First-principles data

formula; case; method; remark; base-10 logarithm of the forward reaction rate (s⁻¹ per vacant site) for the gaseous reactant at 1 Torr and 100 °C; base-10 logarithm of the forward reaction rate (s⁻¹ per vacant site) for the gaseous reactant at 1 Torr and 200 °C; base-10 logarithm of the forward reaction rate (s⁻¹ per vacant site) for the gaseous reactant at 1 Torr and 300 °C; base-10 logarithm of the forward reaction rate (s⁻¹ per vacant site) for the gaseous reactant at 1 Torr and 400 °C; log10(k/s⁻¹) from the adsorbed state at 100 °C; log10(k/s⁻¹) from the adsorbed state at 200 °C
hydrogen-terminated Si(111) surface with one H atom bonded to each topmost Si; reaction Si-H* + GaMe3 → Si-GaMe2* + CH4 (ligand exchange on a hydrogen-ended surface), simulation cell of area 1.15 nm²; transition-state theory on HSE06-D3(BJ)//r²SCAN+rVV10 with a CCSD(T) cluster correction; not checked against measurements; -13.2; -10.3; -8.5; -7.1; -7.1; -3.2